Simulation summary

Calculations on trigonal Hg6SSe5 (P3m1, #156) with DFT (PBEsol) yield a shear modulus (Hill average) of 14.04 GPa, a Young's modulus (Hill average) of 38.65 GPa, an elastic constant C11 of 71.98 GPa, an elastic constant C12 of 46.05 GPa, an elastic constant C13 of 37.48 GPa and an elastic constant C33 of 83.82 GPa.

Calculations on Mg2PN3 (Cmc21) (+2% biaxial strain in the (100) plane) with DFT (PBEsol) yield a static dielectric constant of 10.0.

With MS1, we obtain for tetragonal Mg2AuGaSe4 (I-42m, #121) a volume of 25.4 Å³ per atom.

Calculations on orthorhombic ScCuSe2 (Pnma, #62) with PET-OMat-S (machine-learned potential) yield a bulk modulus of 60 GPa.

Calculations on tetragonal Na2GeN2 (I4/mmm, #139) (-1.5% biaxial strain parallel to (100)) with DFT (r2SCAN) yield a lowest optical phonon at the zone centre (negative if imaginary) of 90.48 cm⁻¹.

With rMS-RPBEl, we obtain for Nb3MoS8 (R3m) (remark: doubtful: it includes the strain energy of another functional's geometry) an energy of mixing from MoS2 and NbS2 in the R3m structure of 9.027 meV/atom.

Calculations on anti-ThCr2Si2-type Er2BiO2 with HSEsol yield a calculated band gap of 0.00 eV.

Calculations on rhombohedral CaY2SnO6 (R3, #146) with r2SCAN+D3(BJ) yield a volume of 13.8 Å³ per atom.

With DD-RSH-CAM+SOC, we obtain for tetragonal RbKH2Cl4 (I422, #97) a calculated smallest direct gap of 9.019 eV.

With DFT (r2SCAN), we obtain for Mg5SSe4 (Immm) (+3.6% uniaxial strain along [010]) a volume of 20.2 Å³ per atom.

With hybrid DFT (HSE06), we obtain for hexagonal Mg4IrPtIn2 (P-6m2, #187) a density of states within about 0.2 eV of the Fermi level of 0.453 states/eV per atom.

With SevenNet-0 (machine-learned potential), we obtain for V2GaC MAX phase (+3% biaxial strain parallel to (0001), zero out-of-plane strain) a lowest optical phonon at the zone centre (negative if imaginary) of 55.12 cm⁻¹.

Calculations on cubic NbS (Pm-3m, #221) with DFT (r2SCAN) yield a density of 5.561 g/cm³, a mean distance to the nearest neighbour of 2.410 Å, a lattice constant a of 4.819 Å and a mean distance from the S site to its 4 nearest neighbours of 2.410 Å.

Calculations on rhombohedral Ga4SiGe3O14 (R-3m, #166) with DFT (PBEsol) yield a bulk modulus of 218 GPa.

With DFT (PBEsol), we obtain for ZnZr (P4/nmm) a formation energy of -0.18 eV per atom.

Calculations on tetragonal MgHgZn2Te4 (I-42m, #121) with DFT (r2SCAN) yield a mean electron effective mass of 0.12 electron masses.

With hybrid DFT (HSE06), we obtain for hexagonal K2CdZnP2 (P-6m2, #187) a formation energy of -0.42 eV per atom.

Calculations on monoclinic BaHfSiO5 (C2/c, #15) with DFT (LDA) yield a volume of 13.7 Å³ per atom.

Calculations on Ga4AlP4Sb (Imm2) (-2% biaxial strain in the (001) plane) with hybrid DFT (HSE06) yield a calculated smallest direct gap of 1.369 eV, an energy relative to the unstrained cell of 7.648 meV/atom and a mean in-plane stress, positive in tension of -2.862 GPa.

With DFT (r2SCAN), we obtain for rhombohedral SnPb4Se4Te (R3m, #160) (remark: doubtful: it includes the strain energy of another functional's geometry) a formation energy of -0.59 eV per atom.

With CHGNet 0.3.0+D3(BJ) (machine-learned potential), we obtain for tetragonal NaLiSrSiO4 (I-4, #82) (-3% biaxial strain parallel to (001), zero out-of-plane strain) an energy relative to the unstrained cell of 15.74 meV/atom and a mean in-plane stress, positive in tension of -7.681 GPa.

With vdW-DF2, we obtain for TlMgScCl6 (P312) a shear modulus (Hill average) of 8.56 GPa, a Young's modulus (Hill average) of 22.55 GPa, an elastic constant C11 of 46.15 GPa, an elastic constant C12 of 21.90 GPa and an elastic constant C13 of 15.79 GPa.

With DFT (PBEsol), we obtain for Sr2Mg2PdPtSi4 (C222) (+2.25% biaxial strain in the (100) plane, other dimensions held) (remark: without LO-TO splitting) a highest zone-center phonon frequency of 363 cm⁻¹.

Calculations on Mg2TaN3 (C2/c) with PET-MAD-S 1.6+D3(BJ) (machine-learned potential) yield a lowest optical phonon at the zone centre (negative if imaginary) of 124.9 cm⁻¹, a mean lattice thermal conductivity at 300 K of 25.09 W/(m K) and a mean lattice thermal conductivity at 300 K with a single isotope of each element of 25.33 W/(m K).

Calculations on tetragonal LiZn2ScSe4 (I-42m, #121) (at 1 GPa) with DFT (PBEsol) yield a static dielectric constant of 9.5.

With hybrid DFT (HSE06), we obtain for cubic CuSb (Fm-3m, #225) a calculated band gap of 0.00 eV.

Calculations on monoclinic AgCdAlS3 (Cm, #8) with SevenNet-0 (machine-learned potential) yield a lowest optical phonon at the zone centre (negative if imaginary) of 43.64 cm⁻¹.

Calculations on tetragonal Mn2InGe (P4/mmm, #123) with PET-OMat-S (machine-learned potential) yield a bulk modulus of 79 GPa.

Calculations on monoclinic In2ZrF6 (C2/m, #12) (ε_[100] = +2%, uniaxial) with r2SCAN+SOC yield an energy relative to the unstrained cell of 0.861 meV/atom and a uniaxial stress, positive in tension of 0.700 GPa.

Calculations on YTl2InCl6 (R3) with PET-OMat-S (machine-learned potential) yield an elastic constant C44 of 6.53 GPa, a Poisson's ratio (Hill average) of 0.359, a longitudinal speed of sound in a polycrystal of 2.347 km/s, a transverse speed of sound in a polycrystal of 1.102 km/s and an elastic Debye temperature of 112.6 K.

With PET-OMat-S (machine-learned potential), we obtain for hexagonal ZrSiC2 (P6_3mc, #186) (-2.25% biaxial strain parallel to (0001)) a volume of 13.1 Å³ per atom.

With r2SCAN+rVV10, we obtain for Ni3S (Cmcm) (+3% biaxial strain in the (001) plane) a volume of 11.4 Å³ per atom.